interstitial H near the interface of amorphous Al2O3 on bixbyite In2O3(001), 1.2 Å into the amorphous Al2O3 from interface 1, bonded to 1 O at charge +1, bonded to 2 In at charge -1
functional: HSE06
remark: one site in one model; a metastable level; its depth differs with its charge; this method missed its lab check
0/-1 ionization level above the VBM of bixbyite In2O3: 1.78 eV
transition level below conduction band of bixbyite In2O3 (0/-1): 0.82 eV
Fermi level above the amorphous Al2O3 VBM at which charge states 0 and -1 have equal formation energy: 1.91 eV
depth of the (0/-1) defect level below the conduction band edge of amorphous Al2O3: 3.53 eV